Computed values

At the PBEsol (partly with r2SCAN force constants) + T-matrix and Boltzmann transport level, Cr substituting for B in cubic BAs (charge state +1, 2 unpaired electrons, free-carrier scattering neglected, defect concentration 1 × 10²⁰ cm⁻³, T = 300 K, RTA) (remark: the same calculation in r2SCAN missed its lab check on dopants that give free carriers; leaves out scattering by the defect's spin or reorientation; from a small supercell, whose images affect the defect strongly) shows a ν at 50% cumulative κL of 3.1 THz and a phonon MFP at 50% thermal conductivity accumulation of 170 nm.

According to rev-vdW-DF2, the band of the antisymmetric Si-C stretch of CH3 bonded to Si (mixed with the rock of CH3 bonded to Si; 2 modes per cell) at the reacting site after the step Si-H* + SiMe3(NMe2) → Si-SiMe3* + HNMe2 on H-passivated 4H-SiC(0001) with one H per top-layer Si atom (1.0 nm² supercell) (remark: not checked against measurements; the product may have lower forms) has an IR band intensity per simulation cell (electric field along the surface normal) of 0.0 km/mol.